DFT results

Calculations on an atomically thin sheet of In2 S1 Se1 with HSE06 (remark: doubtful) yield a conduction band minimum below the vacuum level of 3.88 eV. In experiments on HfO2 (phase not stated), the electron affinity is 2.7 eV. With HSEsol, we obtain for hafnium oxide(100) surface in Pca2₁ (thickness t = 7.8 Å) a conduction band minimum below the vacuum level of 2.82 eV. With rSCAN, we obtain for an atomically thin sheet of Cl6 Si1 Zn1 a conduction band minimum below the vacuum level of 3.57 eV. Calculations on an atomically thin sheet of germanium monoxide with LDA yield a conduction band minimum below the vacuum level of 3.14 eV. With PBEsol, we obtain for the (010) facet of indium aluminum arsenide InAl₃As₄ in Cm (thickness t = 8.2 Å) a conduction band minimum below the vacuum level of 3.86 eV. In the lab, SiO2 (amorphous) shows an electron affinity of 0.9 eV (298 K). Calculations on the (0001) surface of alpha-quartz SiO2 in P3221 (7.3 Å film) with HSE06@PBE yield a conduction band minimum below the vacuum level of 4.34 eV. With PBE, we obtain for a (110) thin film of indium arsenide (roughly 9 Å in thickness, outermost As sites occupied by Sb) a conduction band minimum below the vacuum level of 3.79 eV. With r²SCAN+rVV10, we obtain for an atomically thin sheet of Bi2 Sb4 Se9 a conduction band minimum below the vacuum level of 4.84 eV. When AlN (P63mc) is measured, the electron affinity is 1.9 eV. Calculations on the (10-10) surface of wurtzite AlN in P63mc (10.8 Å film) with PBE0@PBE yield a conduction band minimum below the vacuum level of 2.37 eV. Calculations on rock-salt scandium nitride(110) surface in Fm3̄m (thickness t = 6.4 Å) with r2SCAN yield a conduction band minimum below the vacuum level of 2.30 eV. With PBEsol, we obtain for Hg2 Se1 Te1(112̄0) surface in R3m (thickness t = 4.5 Å) a conduction band minimum below the vacuum level of 3.96 eV. Calculations on the (11-20) surface of In3NPAs in P3m1 (6.0 Å film) with r²SCAN+rVV10 yield a conduction band minimum below the vacuum level of 4.48 eV. With PBE, we obtain for the (100) facet of indium gallium aluminum antimonide InGa₂Al₂Sb₅ in Imm2 (thickness t = 6.7 Å) a conduction band minimum below the vacuum level of 4.56 eV. Calculations on B1 Rb1 Se3(010) surface in P2₁/c (thickness t = 6.1 Å) with HSE06@PBE yield a conduction band minimum below the vacuum level of 1.58 eV. Calculations on cesium triiodide(001) surface in Pnma (thickness t = 10.1 Å) with PBE yield a conduction band minimum below the vacuum level of 4.06 eV. Calculations on an atomically thin sheet of brucite-type H₂NiO₂ (N = 2 layers) with rev-vdW-DF2 yield a conduction band minimum below the vacuum level of 1.76 eV.